Computed values

1. (0001) hexagonal B₂Er₃Ni₇ surface (space group P6₃/mmc): r²SCAN r2SCAN E_ads(CH₄, molecular) -0.21 eV